Computed values

Formula  System  Method  Remark  Segregation energy (from the interior of Ge) [eV]
GeO$_2$/Ge(001) heterojunction with In replacing an interfacial Ge atom  0.78×10¹⁴ atoms/cm²  DFT-r2SCAN  a nearly equal site gives another shift; an idealized interface; this method failed its lab check  -0.02